Calculated properties

We ran transition-state theory on PBEsol with r²SCAN+rVV10's prefactor on a lone Cu adatom on the Si-alloyed Ta(110) surface, with Si in 25% of top-layer sites (remark: not checked against measurements; probably depends on the cell's size; the added element's arrangement is assumed; the prefactor is assumed, and may be tenfold off) and found that its exchange rate per path with a surface atom at 25 °C is 64 s⁻¹, its exchange rate per path with a surface atom at 100 °C is 9500 s⁻¹, its exchange rate per path with a surface atom at 250 °C is 2.8e+06 s⁻¹ and its exchange rate per path with a surface atom at 400 °C is 6.6e+07 s⁻¹. We ran rev-vdW-DF2 on SiH3N(CH3)2/CoSi2(111) (Si termination, CH2CHCH2 precoverage 6.3 nm⁻²) (1.12 nm² of surface per periodic cell) (remark: this method missed its lab check on clean surfaces; the surface itself rearranges; the search may have missed a lower arrangement of the layer; it binds differently on the clean surface) and found that its ΔΔE_ads vs. clean surface (positive = weaker binding) is 0.60 eV. We ran r²SCAN on r²SCAN+rVV10 geometries on 2H-MoSe2:Sb (P63/mmc, [Sb] = 3.2×10²⁰ cm⁻³, 1% of Se sites) (layered crystal in bulk form, neutral dopant superlattice, r2SCAN+rVV10 cell parameters of the undoped host, SOC excluded) (remark: the same calculation in HSE06 missed its lab check) and found that its hole optical effective mass is 1.06 mₑ and its unscreened plasma energy ħω_p is 0.649 eV. We ran DFT (r2SCAN) on Tl-substituted In2O3 (Ia-3, 1.56% of In atoms replaced, dopant density 4.8×10²⁰ cm⁻³) (neutral charge state, periodic dopant images, 6 O nearest neighbours, cell held at the pristine r2SCAN lattice, site symmetry 2) (remark: not checked against measurements; another form is close in energy, and other methods may prefer it) and found that its average bond length around Tl is 2.262 Å, its shortest bond length around Tl is 2.193 Å, its length of the longest bond between thallium and its nearest neighbours is 2.298 Å, its off-centre displacement of thallium is 0.01 Å, its average first-shell distance around the replaced atom in the undoped lattice is 2.189 Å and its mean lattice strain Δa/a on cell relaxation is 0.069 %. We ran DD-RSH-CAM on rhodium on the indium site (RhIn) in wurtzite indium mononitride (P63mc, hexagonal) and found that its Rh–N nearest-neighbour bond length for charge +2 is 1.93 Å and its displacement of Rh from the lattice site in charge state +2 is 0.02 Å. We ran DFT (r2SCAN) on an O atom (bonded to 2 Ga and 1 Zn; 3.29 Å from the defect) at an O vacancy holding one H (charge +1; as H on metal; the missing O was bonded to 3 In and 1 Ga; nearest metals In at 2.3 Å, In at 2.4 Å, Ga at 2.4 Å, In at 2.5 Å and Ga at 2.8 Å) in amorphous InGaZnO_x (In/Ga/Zn molar ratio 2/3/1) (remark: not checked against measurements; a learned potential made the glass; without the cell's charged background, about 0.2 eV higher per unit of positive charge; with the core hole its sign may differ) and found that its O 1s binding energy shift in the initial-state approximation, relative to the O mean in the pristine film is 0.03 eV and its initial-state contribution to the O 1s binding energy shift, referenced to the same atom with no defect present is 0.21 eV. We ran RPBE on rescaled rev-vdW-DF2 geometries on N out-diffusion at the Al/Rh-terminated RhAl(110) surface (4 N* per cell, areal density 5.3 nm⁻², weakest-binding N emerging from its minimum-energy site ≤ 2.15 Å deep to its minimum-energy surface site, other N* staying adsorbed) (remark: not checked against measurements; the highest saddle may be that of a move along the surface; not the effective barrier, as the route passes a lower minimum that would trap the atom) and found that its energy of the saddle point relative to the starting site, without zero-point energy is 0.33 eV. When beryllium on the zirconium site (BeZr) in hafnium zirconate (P21, monoclinic) (alloy with ordered site occupancies) is calculated with r²SCAN with HSE06 band edges (remark: the host's gap may be too narrow; the carriers probably lie mostly on the host's atoms), the (3+/2+) thermodynamic transition level above the valence band edge is 0.78 eV and the (3+/2+) thermodynamic transition level below the conduction band edge is 4.93 eV. When the reaction Si-O + H2S → Si-SH + H-O of one molecule with one Si-O bond in amorphous silicon oxycarbide with 9% C and no H (modelled as Si42C10O64) (at one 1.67 Å bond picked as typical, with the attacked Si bonded to 3 O and 1 C, and the leaving O to 2 Si at an angle of 131° to the bond) is calculated with r²SCAN+rVV10 (remark: the glass is a bond-switching model; other bonds change too; the highest of 2 saddles; rough, as the saddle's unstable mode wasn't resolved), the change in zero-point energy from the isolated gas molecule and empty glass to the transition state is 0.15 eV. We ran hybrid DFT (HSE06) on Li on Ga's site next to Mg on Ga's site in wurtzite GaN (P63mc) (charge -1, spin 1, about Cs symmetry, nucleus: Ga with 4 N at 1.95 Å, 5.99 Å from the atom with the most spin) (remark: the isotropic part lacks core polarization) and found that its isotropic hf interaction constant a of ⁶⁹Ga is -5.67 MHz and its Ga-69 dipolar hyperfine constant A_dip (A∥ = A_iso + 2A_dip) is 0.26 MHz. When a Mo atom (bonded to 2 O and 2 Cl) of intact adsorbed MoO2Cl2 on clean (100) surface of silicon with p(2×2) ordering of buckled dimers (surface concentration Γ = 0.85 nm⁻²) is calculated with r²SCAN+rVV10 (remark: at best metastable, as a reacted form is lower), the d_min(Mo–O) is 1.83 Å, the largest bond length d(Mo–O) is 1.89 Å, the d_min(Mo–Cl) is 2.25 Å, the largest bond length d(Mo–Cl) is 2.54 Å and the vertical offset Δz from the highest non-H atom of the pre-adsorption surface is 1.5 Å. When an O atom (bonded to 3 Zn; 3.73 Å from the defect) at interstitial H (charge -1; as a hydroxyl; nearest metals Zn at 2.6 Å, In at 2.6 Å, In at 2.9 Å, In at 2.9 Å and In at 3.0 Å) in amorphous InGaZnO_x (In/Ga/Zn molar ratio 2/1/2) is calculated with DFT (r2SCAN) (remark: such values missed their lab check; a learned potential made the glass; it may ionize in a larger cell; metals trap two of the electrons, and in HSE06 such forms are almost never as stable as charge +1), the ¹⁷O quadrupolar coupling constant C_Q is 3.27 MHz and the electric field gradient asymmetry parameter is 0.18. When H at an interstitial site in amorphous Sn-Zn oxide (Sn:Zn = 1:2 at. ratio) (sample #6, 154 atoms) is calculated with hybrid DFT (HSE06) (remark: a learned potential made the glass; the activation energy is too high, to judge by measurements on In-Ga-Zn oxides), the long-range migration barrier from the lowest-energy site, charge state +1 is 1.32 eV. When the reaction CH3CH(CH3)N* → CH3C(CH3)N* + H* on Al/Cu-terminated η2-CuAl(001) (axes b < c < a) is calculated with rev-vdW-DF2 (remark: this method missed its lab check), the forward barrier E_a,fwd, referenced to the adsorbed reactant is 0.11 eV. We ran transition-state theory on r²SCAN+rVV10 with PBEsol's prefactor on the Cu adatom on pseudomorphic 2 ML Ni/Ru(0001) (remark: not checked against measurements; a lower route may have been missed; a lower site may have been missed; the adatom is metastable, as it's lower once it enters or rearranges the surface; it's partly embedded in the top layer; the added element's arrangement is assumed; the prefactor is assumed, and may be tenfold off) and found that its exchange rate per path with a surface atom at 25 °C is 3e+09 s⁻¹, its exchange rate per path with a surface atom at 100 °C is 1.3e+10 s⁻¹, its exchange rate per path with a surface atom at 250 °C is 7.1e+10 s⁻¹ and its exchange rate per path with a surface atom at 400 °C is 1.8e+11 s⁻¹. We ran PW6B95-D3(BJ)//ωB97X-D3(BJ) on the gas-phase reaction Al(CH3)ClI + HI → AlClI2 + CH4 and found that its enthalpy of reaction at 298 K is -133.9 kJ/mol. When water attack on the SiN_x model cluster Si(OH)3-NHSiH3 in the aqueous phase with rupture of the Si–N bond (associative pathway in pure water, 6 extra explicit H2O) is calculated with ωB97M-V/SMD//B3LYP-D4 (remark: this method missed its lab check; ωB97M-V's Si-N barriers are far below those from measured etch rates), the ΔG‡ at 25 °C (maximum rise in G from the reactants or any prior minimum) is 71.1 kJ/mol and the decadic logarithm of the Eyring–Polanyi rate per bond in s⁻¹ at 25 °C in neat water is 0.3. We ran r²SCAN+rVV10//rev-vdW-DF2 on the reaction Co(CO)3(NO)* → Co(CO)3* + NO* on Al/Co-terminated CoAl(110) precovered with 4.4 H per nm² (0.91 nm² of surface per periodic cell) (remark: the same calculation in rev-vdW-DF2 missed its lab check on clean surfaces' barriers; the program warned about an electronic state; the slab's lower magnetic state isn't used; the clean surface's value is doubtful) and found that its ΔΔE_TS (covered − clean, each vs. gas phase) is 0.72 eV. We ran r²SCAN on r²SCAN+rVV10 geometries on intact adsorbed HNMe2 on clean anatase-TiO2(101) slab (surface concentration Γ = 0.86 nm⁻²) and found that its change in vacuum level on adsorption (after minus before) is -0.83 eV. We ran r²SCAN+rVV10//rev-vdW-DF2 on N2 adsorbed on Rh(111) precovered with 1.3 hfac per nm² (1.57 nm² cell, hfac: hexafluoroacetylacetonate) (remark: the same calculation in rev-vdW-DF2 missed its lab check on clean surfaces; the slab's lower magnetic state isn't used; the clean surface's cell may differ in width) and found that its ΔΔE_ads vs. clean surface (positive = weaker binding) is -0.07 eV. We ran RPBE ΔSCF on r²SCAN+rVV10 geometries on a C atom (bonded to H and 2 C, and to W of the surface; one of 4 alike) of intact adsorbed MgCp2 on W(110) (clean surface) (surface concentration Γ = 0.88 nm⁻²) (remark: its lab check passed, but had no case like this; partly dissociated, with a bond stretched by over 18%) and found that its BE(C 1s) relative to the Fermi edge with single-line experimental calibration is 283.81 eV. We ran DD-PBE0 on HSE06 geometries on hafnium on the gallium site next to a gallium monovacancy (HfGa–VGa) in beta-gallium sesquioxide (C2/m, monoclinic) (charge -1, spin 1/2, on the Ga site with 4 O at a mean 1.84 Å and the Ga site with 4 O at a mean 1.84 Å, about Cs symmetry, nucleus: Ga with 4 O at 1.83 to 1.86 Å, 3.27 Å from the atom with the most spin, mean of 2 alike) (remark: this charge is never the stable one; the isotropic part lacks core polarization) and found that its isotropic hf interaction constant a of ⁶⁹Ga is -3.45 MHz and its Ga-69 dipolar hyperfine constant A_dip (A∥ = A_iso + 2A_dip) is 0.40 MHz. When the reaction Al(N(CH3)2)(acac)* → Al(acac)* + N(CH3)2* on Al-terminated Ni2Al3(10-11) (acac: acetylacetonate) is calculated with harmonic transition-state theory on r²SCAN+rVV10//rev-vdW-DF2 (remark: the same calculation in rev-vdW-DF2 missed its lab check on barriers), the log10 k_fwd (s⁻¹) at 200 °C is 3.9, the log10 k_fwd (s⁻¹) at 300 °C is 5.6, the log10 k_fwd (s⁻¹) at 400 °C is 6.8 and the log10 of the reverse reaction rate per site in s⁻¹ at unit coverages and 300 °C is 7.7. We ran HSE06 ΔSCF on r²SCAN geometries on a metal with a share of the trapped electrons at interstitial H (charge -1; with two electrons trapped on metals) in amorphous InGaZnO_x (In/Ga/Zn molar ratio 2/1/3) (remark: not checked against measurements; a learned potential made the glass; without the cell's charged background, about 0.2 eV higher per unit of positive charge; some sites may ionize in a larger cell; some sites aren't minima in HSE06; most sites include a lasting rearrangement of the glass; most sites are probably less stable than at charge +1) and found that its mean In 3d core-level binding-energy shift over 29 In sites (relative to the In mean in the defect-free film) is -0.50 eV, its lowest In 3d binding energy shift among 29 In sites with respect to the In average in the defect-free film is -1.22 eV, its In 3d core-level binding energy shift relative to the In average in the defect-free film (maximum over 29 sites where the atom is In) is 0.18 eV, its average In 3d binding energy shift of the 6 In atoms coordinated by 3 O, with respect to the In average in the defect-free film is -0.40 eV, its average In 3d binding energy shift of the 15 In atoms coordinated by 4 O, with respect to the In average in the defect-free film is -0.37 eV and its average In 3d binding energy shift of the 7 In atoms coordinated by 5 O, with respect to the In average in the defect-free film is -0.84 eV. We ran HSE06 (relaxed in HSE06) + transition-state theory with r²SCAN prefactors on interstitial H in amorphous In-Sn-Zn oxide (In:Sn:Zn = 3:1:2) (145-atom sample no. 6) (remark: a learned potential made the glass; the activation energy is too high, to judge by measurements on In-Ga-Zn oxides) and found that its defect diffusivity at 100 °C in charge state +1, as log10(D in cm²/s) is -16.1, its defect diffusivity at 200 °C in charge state +1, as log10(D in cm²/s) is -13.0, its defect diffusivity at 300 °C in charge state +1, as log10(D in cm²/s) is -10.9 and its defect diffusivity at 400 °C in charge state +1, as log10(D in cm²/s) is -9.5. When Sn on Ga's site near the interface of amorphous HfO2 on amorphous InGa3Zn2O8 (1.4 Å into the amorphous InGa3Zn2O8 from interface 1, at a site bonded to 5 O, Fermi level at the VBM of amorphous InGa3Zn2O8, against grey Sn and α-Ga) is calculated with HISS (remark: one site in one model; includes a wider rearrangement of the stack; a lower state of another sort isn't counted; not converged with the cell's size; a hybrid's energy for a metal is a doubtful reference; not checked against measurements), the E_f (q = +1) is -2.37 eV. When the reaction CH2CHCH2* → CH2CHCH* + H* on N/Ti-terminated TiN(100) is calculated with rev-vdW-DF2 (remark: this method missed its lab check), the forward barrier E_a,fwd, referenced to the adsorbed reactant is 1.94 eV. When the Si/Ti-terminated (131) surface of C54-structured TiSi2 containing one Ru-on-Si point defect at a depth of 4.6 Å (shortest axis a, longest axis c) is calculated with r²SCAN+rVV10 on rescaled rev-vdW-DF2 geometries (remark: the same calculation in rev-vdW-DF2 missed its lab check on pure metals), the substitution energy of Ru for Si relative to bulk Ru and bulk Si is 1.44 eV. When an In atom (bonded to 6 O; 3.56 Å from the defect) at an O vacancy holding one H (charge -1; as H on metal; the missing O was bonded to 1 In, 1 Ga and 2 Zn; nearest metals Zn at 1.6 Å, Ga at 1.7 Å, Zn at 2.0 Å, In at 2.6 Å and Zn at 3.2 Å) in amorphous InGaZnO_x (In/Ga/Zn molar ratio 4/2/3) is calculated with DFT (r2SCAN) (remark: not checked against measurements; a learned potential made the glass; it may ionize in a larger cell; metals trap two of the electrons, and in HSE06 such forms are almost never as stable as charge +1; without the cell's charged background, about 0.2 eV higher per unit of positive charge; with the core hole its sign may differ), the In 1s binding energy shift in the initial-state approximation, relative to the In mean in the pristine film is 0.64 eV and the initial-state contribution to the In 1s binding energy shift, referenced to the same atom with no defect present is -0.05 eV. When a substitutional cadmium impurity (CdAu) in gold (Fm-3m, cubic) is calculated with DFT (r2SCAN), the q_Bader(Cd) is 0.72 e, the local magnetic moment on Cd is 0 Bohr magnetons and the minimum Cd-Au distance is 2.92 Å. We ran hybrid DFT (HSE06) on interstitial O atom in the vicinity of the a-ZrO2/a-Al2O3 interface (d = 5.5 Å from interface 1 into a-Al2O3, first shell: 2 Al / 1 O (charge 0), 4 Al (charge -2)) (remark: one site in one model; a metastable level; includes a wider rearrangement of the stack; this method missed its lab check; includes rebonding) and found that its vertical defect level above the valence band edge of amorphous ZrO2, charge state -1 to -2 is 3.96 eV, its E_rel (q: -1 → -2, after the vertical transition) is 2.19 eV, its vertical defect level above the valence band edge of amorphous ZrO2, charge state -2 to -1 is 0.27 eV, its E_rel (q: -2 → -1, after the vertical transition) is 1.51 eV and its mass-weighted displacement ΔQ between charge states -1 and -2 is 7.0 amu^½ Å. We ran binary-encounter-Bethe (BEB) theory on G0W0 levels//ωB97X-D3(BJ) on gaseous GaMe3(C2H4) (name: (ethylene)trimethylgallium) (remark: not checked against measurements) and found that its total EI cross section (70 eV) is 19.0 Å², its total EI cross section (100 eV) is 18.4 Å², its total EI cross section (200 eV) is 14.6 Å², its total EI cross section (500 eV) is 8.72 Å² and its total EI cross section (1000 eV) is 5.37 Å².